According to r2SCAN meta-GGA, AlAs:Te (F-43m, [Te] = 1.4×10²¹ cm⁻³, 6.25% of the As sublattice) (periodic array of neutral dopants, at the undoped r2SCAN lattice, no spin-orbit coupling) (remark: not checked against measurements) has a number of delocalised electrons contributed per dopant of 1.
At the harmonic transition-state theory on rev-vdW-DF2 level, the reaction Ni(CH2CHCH2)(Cp)* → Ni(CH2CHCH2)* + (Cp)* on Ni/Si-terminated NiSi(111) precovered with 4.3 I per nm² (1.16 nm² cell) (remark: this method missed its lab check on clean surfaces' barriers; the layer rearranges into a higher form than its reference, and a lower one may exist; DFT didn't follow the whole path; may be too fast, as any rise to the separated fragments isn't counted) shows a log10(k_f/s⁻¹) at 200 °C of 6.2, a log10(k_f/s⁻¹) at 300 °C of 7.4 and a log10(k_f/s⁻¹) at 400 °C of 8.3.
According to rev-vdW-DF2, WF6 adsorbed on Si-terminated tetragonal WSi2(112) precovered with 14.5 Si per nm² (1.24 nm² cell) (remark: an adsorbed state may be short-lived; the search may have missed a lower arrangement of the layer) has a longest W–F bond in the adsorbed species of 1.89 Å.
At the level of a mean-field microkinetic model on optB88-vdW//rev-vdW-DF2 (worse than guessing on published processes), a three-step thermal ALD process for Mo2N with a Mo(C6H6)2 dose, a NH3 dose and a H2 dose, in that order, on Mo/N-terminated β-Mo2N(001) (doses: 10 Pa for 2 s then 100 Pa for 10 s then 100 Pa for 10 s, with 5 s purges) (remark: this model missed its lab check; the model lacks some of a nitride's states, so a lack of growth may be false; the model has no sink for the precursor's carbon, so any that stays limits growth; saturation is unsure, as dense layers rebuild the surface; no growth of Mo2N, with solid C favoured; that may be false, as this functional puts deposition too far uphill) shows a net growth per cycle (GPC) of Mo at 400 °C of 0.017 atoms/nm² and a net growth per cycle (GPC) of N at 400 °C of 0.017 atoms/nm².
According to RPBE on r2SCAN geometries, the Fe_Hf defect in HfB2 (hafnium diboride) (space group P6/mmm) (rich limits set by the pure elements or spontaneous vacancies, ignoring other compounds) (remark: not checked against measurements; may not be converged with the cell's size) has a defect formation energy of dissolved Fe, Hf-rich chemical potentials, bulk Fe reference of 3.61 eV and a defect formation energy of dissolved Fe, B-rich chemical potentials, bulk Fe reference of 0.68 eV.
According to r2SCAN meta-GGA, an O atom (bonded to 2 Ga and 1 Zn; 3.03 Å from the defect) at an O vacancy holding one H (charge +1; as H on metal; the missing O was bonded to 4 Zn; nearest metals Zn at 2.0 Å, Zn at 2.0 Å, Zn at 2.9 Å, Zn at 2.9 Å and Zn at 3.3 Å) in amorphous In-Ga-Zn-O (In:Ga:Zn = 1:3:6) (remark: not checked against measurements; a learned potential made the glass; without the cell's charged background, about 0.2 eV higher per unit of positive charge; with the core hole its sign may differ) has an O 1s binding energy shift without final-state effects, relative to the O average in the defect-free film of 0.67 eV and a defect-induced initial-state shift in the O 1s binding energy of the same atom of 0.22 eV.
According to r2SCAN meta-GGA, an In atom (bonded to 4 O; 3.94 Å from the defect) at an O vacancy with one H 3.2 Å away (charge -1; as H on metal; the missing O was bonded to 4 In; the metals nearest to the vacant site are In at 1.8 Å, In at 1.8 Å, In at 2.4 Å, In at 3.8 Å and In at 3.8 Å) in indium gallium oxide (amorphous, 3 In per 1 Ga) (remark: such values missed their lab check, which had only other elements; a learned potential made the glass; metals trap two of the electrons, and in HSE06 such forms are almost never as stable as charge +1) has a nuclear quadrupole interaction constant C_Q(¹¹⁵In) of -182 MHz and an EFG tensor asymmetry of 0.66.
At the r2SCAN meta-GGA level, an O atom (bonded to 2 In and 1 Zn at 1.93 to 2.07 Å) in amorphous In-Ga-Zn oxide (In:Ga:Zn = 1:1:2) (defect-free, quenched sample 7) (remark: such values missed their lab check; a learned potential made the glass) shows a ¹⁷O quadrupolar coupling constant C_Q of 3.67 MHz and an EFG tensor asymmetry of 0.29.
At the r2SCAN ΔSCF on HSE06 geometries level, a Hf atom (bonded to 6 O at 2.01 to 2.24 Å; 2.5 Å from the defect's centre; 4.3 Å into the amorphous HfO2 from the interface) at an O vacancy (charge +2; 3.1 Å into the amorphous HfO2 from the interface) in a stack of a-HfO2/a-InGaZn4O7 stack (remark: atoms' shifts narrowly missed their lab check; one small model of the interface; includes a wider rearrangement of the stack; the frozen core made Hf's shifts 21% too large in test molecules) shows a core-level shift (CLS) of Hf 4f from its mean binding energy inside the pristine (defect-free) amorphous HfO2 of 0.48 eV.
According to r2SCAN+rVV10, the band of the O-H stretch of weakly hydrogen-bonded OH bonded to Hf and Si (one mode per cell) at the reacting site after the step O-HfBr3* + H2S → O-HfBr2(SH)* + HBr (earlier: HfBr4 binds at O-H and loses Br as HBr) on (101)-oriented alpha-cristobalite SiO2 with 4.9 Q3 Si-OH surface sites per nm² (1.6 nm² cell) (remark: not checked against measurements; the product may have lower forms) has an out-of-plane IR intensity per cell of 0.2 km/mol.
According to r2SCAN meta-GGA, an O atom (of a hydroxyl; neighbours Zn at 2.07 Å (which has 4 O), In at 2.14 Å (5 O); H at 0.994 Å; 0.99 Å from the defect) at interstitial H (charge -1; as a hydroxyl; nearest metals Zn at 2.5 Å, In at 2.6 Å, In at 2.9 Å, In at 2.9 Å and In at 3.0 Å) in indium zinc oxide (amorphous, 5 In per 1 Zn) (remark: not checked against measurements; a learned potential made the glass; it may ionize in a larger cell; metals trap two of the electrons, and in HSE06 such forms are almost never as stable as charge +1; without the cell's charged background, about 0.2 eV higher per unit of positive charge; with the core hole its sign may differ) has an O 1s binding energy shift without final-state effects, relative to the O average in the defect-free film of 0.41 eV and a defect-induced initial-state shift in the O 1s binding energy of the same atom of 0.12 eV.
According to LAK on r2SCAN geometries, an O atom (bonded to 5 Zn; to 4 Zn without the defect; 2.98 Å from the defect) at an O vacancy (charge +2; the missing O was bonded to 4 Zn; nearest metals Zn at 2.1 Å, Zn at 2.4 Å, Zn at 2.5 Å, Zn at 3.1 Å and Zn at 3.2 Å) in indium zinc oxide (amorphous, 1 In per 5 Zn) (remark: such values missed their lab check; a learned potential made the glass; includes a lasting rearrangement of the glass) has a ¹⁷O quadrupolar coupling constant C_Q of -1.23 MHz.
According to rev-vdW-DF2, AlF-covered Al-terminated NiAl(100) (1.0 nm² cell) (remark: not checked against measurements) has a mean adsorption energy (per adsorbate, negative for favorable adsorption) at a surface density of 1.0 nm⁻² of -2.44 eV, a mean adsorption energy (per adsorbate, negative for favorable adsorption) at a surface density of 4.0 nm⁻² of -2.24 eV, a mean adsorption energy (per adsorbate, negative for favorable adsorption) at a surface density of 8.0 nm⁻² of -2.22 eV, a mean adsorption energy (per adsorbate, negative for favorable adsorption) at a surface density of 10.0 nm⁻² of -2.19 eV, a mean adsorption energy (per adsorbate, negative for favorable adsorption) at a surface density of 11.0 nm⁻² of -2.13 eV and a mean adsorption energy (per adsorbate, negative for favorable adsorption) at a surface density of 12.1 nm⁻² of -1.99 eV.
According to harmonic transition-state theory on rev-vdW-DF2, the reaction AlH(CH3)* → Al(CH3)* + H* on Al/Cu-terminated η2-CuAl(001) (axes b < c < a) (remark: this method missed its lab check on barriers) has a log10(k_f/s⁻¹) at 200 °C of 5.1, a log10(k_f/s⁻¹) at 300 °C of 6.6, a log10(k_f/s⁻¹) at 400 °C of 7.7 and a log10 k_b (s⁻¹ per site, unit coverages) at 300 °C of 9.2.
At the HSE06 hybrid DFT level, B on C's site next to Mg on Si's site in 4H-SiC (space group P63mc) (4H polytype, charge -2, spin 1/2, on the quasi-cubic site of C and the quasi-cubic site of Si, about C3v symmetry, nucleus: Si with 4 C at 1.89 to 1.91 Å, 2.89 Å from the atom with the most spin) (remark: the isotropic part lacks core polarization) shows an eigenvalue of A(²⁹Si) closest to zero of -21.1 MHz, a middle principal silicon-29 HFC value by magnitude of -21.1 MHz and a largest-magnitude principal value of the ²⁹Si hyperfine tensor of -21.8 MHz.
At the r2SCAN with HSE06 band edges level, As on O's site in monoclinic HfO2 (space group P21/c) (on the 4e site with 3 Hf + 1 O neighbours at a mean 2.19 Å) (remark: a further charge may be stable; this method missed its lab check) shows a most positive stable charge state of 7 e.
At the rev-vdW-DF2//r2SCAN+rVV10 level, the reaction ZnEt2 → ZnEt* + Et* (dissociative adsorption) on rutile-TiO2(110), adsorbate-free (1.15 nm² cell) (remark: r2SCAN+rVV10 missed its lab check on barriers; sensitive to the slab's thickness) shows an E_a (relative to the adsorbed state) of 0.27 eV, an E_TS − E(separated reactants) of -0.48 eV, a reverse activation barrier E_a(rev) of 0.59 eV and an energetic span of the reaction path (largest rise from any state to a later one) of 0.27 eV.
According to RPBE on r2SCAN geometries, one impact of a neutral 35 eV Ar atom on unsupported monolayer h-BN (incident along the normal, aimed at a point 0.1 Å from the middle of the widest gap between the top atoms, on a line that passes 1.35 Å from N at the top and 1.38 Å from B at the top, slab at 0 K, at the moment of the greatest force on the projectile) (remark: not checked against measurements; one trajectory, not a mean) has a potential energy relative to the slab at rest and the projectile at infinity of 16.50 eV.
According to B3LYP-D4/C-PCM with no outer waters, the aqueous [CrI(H2O)5]²⁺ ion (octahedral, quartet) has an O–H bond length of the H with the most positive partial charge of 0.975 Å, a ZPVE of 335.8 kJ mol⁻¹ and a number of atoms coordinated to Cr of 6.
At the HISS level, Si_N-Mg_Si in beta-trisilicon tetranitride (space group P6_3/m) (on the N site with 3 Si neighbours at a mean 1.73 Å, net spin 1 μB at charge 0 and 0 μB at charge -1, in a metastable form at charge 0) (remark: it has rearranged away from the named sites; such values missed their lab check) shows an emission FWHM at 0 K for electron capture in charge state 0 of 0.53 eV and a PL FWHM (0 K, hole capture, initial charge -1) of 0.54 eV.
According to r2SCAN+rVV10, single Sr atom on free-standing monolayer 1H-WS2 with a V_WS3 vacancy complex (one W and three neighbouring S, cut from the upper face) (remark: not checked against measurements; leaving the opening costs more) has a through-sheet diffusion barrier from above, starting at the landing site of 2.01 eV and an E_b(bottom→top) through the sheet, referenced to the landing site of 2.10 eV.
At the HSE06 hybrid DFT level, N on O's site near the interface of SiO2 on Si3N4 (0.3 Å into the amorphous SiO2 from interface 2, at a site bonded to 2 Si) (remark: one site in one model; one charge is only metastable; this method missed its lab check; includes rebonding) shows a vertical charge transition level above the VBM of amorphous Si3N4 (charge +1 → 0) of 4.33 eV, an ionic relaxation energy in charge state 0 after a vertical transition from charge state +1 of 5.45 eV and a configuration-coordinate difference ΔQ between the +1 and 0 charge states of 11.3 amu^½ Å.
According to RPBE ΔSCF on r2SCAN+rVV10 geometries, a surface Ta atom (bonded to 3 N, and to O and 2 C of the adsorbate; 0.1 Å above the adsorbate-free surface's top heavy atom) beside reacted Mo(CO)6 (split into C5MoO5 (on Ta) and CO (on Ta)) on bare θ-TaN(0001), ending in Ta (coverage 1.12 per nm²) (remark: its lab check passed, but had no case like this; the surface is metastable, as it has a lower form; other products may be lower) has an E_B(Ta 4f7/2) − E_B(substrate Ta 4f7/2) of 0.08 eV.
At the ωB97M-V//ωB97X-D3(BJ) level, the gas-phase dissociation AlH2(NiPr2)⁺ → AlH2 + NiPr2⁺ (rearranged) (remark: not checked against measurements) shows a 0 K dissociation energy of 1.06 eV.
According to r2SCAN+rVV10, polar orthorhombic HfO2 (space group 29) with cation-site Sc at 12.5% and compensating O vacancies on 3.12% of the O sublattice ((001) film at -2% biaxial strain, one quasi-random Hf28Sc4O62 cell, uniform polarization reversal with oxygen crossing the cation planes, through Pbcm) (remark: includes an atom's hop to another site) has a mean anion shift relative to the cation sublattice of 0.747 Å and a Z* of an anion averaged over its travel of -1.98 e.
At the binary-encounter-Bethe (BEB) theory on G0W0 levels//ωB97X-D3(BJ) level, gaseous GaMe2(CH2SiMe3) (name: dimethyl(trimethylsilylmethyl)gallium) (remark: not checked against measurements) shows a total ionisation cross section σ_ion for 70 eV electrons of 26.2 Å², a total ionisation cross section σ_ion for 100 eV electrons of 25.1 Å², a total ionisation cross section σ_ion for 200 eV electrons of 19.7 Å², a total ionisation cross section σ_ion for 500 eV electrons of 11.6 Å² and a total ionisation cross section σ_ion for 1000 eV electrons of 7.08 Å².
At the HISS level, the Al_i defect in wurtzite aluminium nitride (space group P6_3mc) (net spin 0 μB at charge +3 and 1 μB at charge +2, in a metastable form at charge +2) (remark: one charge is never the lowest (negative U); one vibration describes it poorly; such values missed their lab check) shows a mean number of phonons emitted (Huang–Rhys factor) on relaxing in charge state +3 from the charge +2 geometry of 47, an energy of the effective phonon mode at charge +3, 1D configuration coordinate for the +3/+2 transition of 37 meV, a mean number of phonons emitted (Huang–Rhys factor) on relaxing in charge state +2 from the charge +3 geometry of 46, an energy of the effective phonon mode at charge +2, 1D configuration coordinate for the +3/+2 transition of 32 meV, an emission FWHM at 0 K for electron capture in charge state +3 of 0.40 eV and a PL FWHM (0 K, hole capture, initial charge +2) of 0.48 eV.
According to DD-PBE0 on HSE06 geometries, the Mo_Sn defect in rutile tin(IV) oxide (space group P4_2/mnm) (charge +1, spin 1/2, about D2h symmetry, nucleus: Sn with 6 O at 2.06 to 2.11 Å, 3.73 Å from the atom with the most spin, mean of 4 alike) (remark: the isotropic part lacks core polarization) has an a_iso(¹¹⁹Sn) of -135 MHz and an axial component b of the tin-119 hyperfine tensor (A∥ = A_iso + 2b) of -5.11 MHz.
According to ωB97M-V/SMD//B3LYP-D4 with no outer waters, the aqueous equilibrium [As(C2H4NO2)(OH)2] + C2H5NO2 ⇌ [As(C2H4NO2)2(OH)] + H2O (ligand, in any protonation state: glycinate) (remark: not checked against measurements, and ωB97M-V/SMD's mean absolute error on binding constants is 9.3 log units) has a decimal logarithm of the equilibrium constant K at 25 °C of -4.2 and a Δ_rG⦵(25 °C) of 23.8 kJ mol⁻¹.
According to r2SCAN+rVV10, the reaction Al-O + HBr → Al-Br + H-O of one molecule with one Al-O bond in non-crystalline Al2SiO5 (at one 1.92 Å bond picked for a low transition state and for a low product, with the attacked Al bonded to 5 O, and the leaving O to 3 Al at angles of 124° and 127° to the bond) (remark: barely checked against measurements; a learned potential made the glass; probably about 0.2 eV too low, to judge by coupled cluster on molecules; the search is unsure in glasses with a metal) has a barrier height ΔE‡ relative to the infinitely separated molecule and glass of -0.21 eV and a transition-state energy above the molecule's lowest state beside the bond of 0.41 eV.
According to rev-vdW-DF2, solid Cr(C11H12O)(CO)3 (C11H12O has SMILES C=C(C)C1Cc2ccccc2O1) (molecular crystal, space group P43212, 8 formula units per primitive cell) (remark: this method missed its lab check on differences between like compounds; this functional's sublimation energies depend on the pseudopotentials) has a sublimation energy at 0 K without ZPE of 123.9 kJ mol⁻¹, an estimated sublimation enthalpy ΔH_sub at 298 K (static ΔE_sub − 2RT) of 118.9 kJ mol⁻¹, a negative of the intermolecular lattice energy of 128.4 kJ mol⁻¹ and a monomer relaxation energy E(optimized) − E(crystal geometry) of -4.6 kJ mol⁻¹.
At the rev-vdW-DF2 level, the band of the symmetric Ru-Al stretch of Al bonded to eight Al and Ru (mixed with the motion of the slab's own bonds; one mode per cell) at the reacting site after the step RuCp2 → Ru(C5H5)* + C5H5* on clean Al(111) surface (1.1 nm² cell) (remark: not checked against measurements; the product may have lower forms; less sure, as it couples to atoms that were held) shows an out-of-plane IR intensity per cell of 0.1 km/mol.